Formula, Space group, System, Functional, Remark, Result
zircon (ZrSiO4), -, "La replacing Zr, charge +1, spin 1, about C1 symmetry, nucleus: O with 1 Si at 1.66 Å and 2 Zr at 2.23 to 2.29 Å, 5.67 Å from the atom with the most spin", PBEsol on HSE06 geometries, "the defect's images may have set the spin's place; the sign means little, as η is near 1", nuclear quadrupole coupling constant of ¹⁷O -2.05 MHz
NbC, Fm-3m, interstitial Ir, optB86b-vdW on r2SCAN geometries, not checked against measurements; it pushes an atom of C off its site, solution energy of Ir relative to bulk Ir 7.87 eV
intermediate of the gas-phase ligand exchange Sc(acac)3 + AlH3 → ScH(acac)2 + AlH2(acac), -, "singlet, with both the old and the new bonds, off the path; acac: acetylacetonate", ωB97X-D3(BJ), -, Sc-O bond length (bond that breaks during the reaction) 2.14 Å; Sc-O Mayer bond order (bond broken by the reaction) 0.62; Al-H bond length (bond that breaks during the reaction) 1.62 Å; Al-H Mayer bond order (bond broken by the reaction) 0.70; Sc-H internuclear distance for the bond formed in going from reactants to products 2.18 Å; Sc-H Mayer bond order (bond formed by the reaction) 0.26
acac overlayer on the (100) face of iridium, -, "1.19 nm² cell, acac: acetylacetonate", optB88-vdW//rev-vdW-DF2, not checked against measurements, "ΔEf per adsorbate at θ = 0.8 nm⁻² (ref. CH4(g), H2O(g), H2(g)) 3.51 eV; ΔEf per adsorbate at θ = 1.7 nm⁻² (ref. CH4(g), H2O(g), H2(g)) 3.37 eV; ΔEf per adsorbate at θ = 2.5 nm⁻² (ref. CH4(g), H2O(g), H2(g)) 3.81 eV; ΔEf per adsorbate at θ = 3.4 nm⁻² (ref. CH4(g), H2O(g), H2(g)) 4.08 eV; ΔEf per adsorbate at θ = 5.0 nm⁻² (ref. CH4(g), H2O(g), H2(g)) 4.85 eV"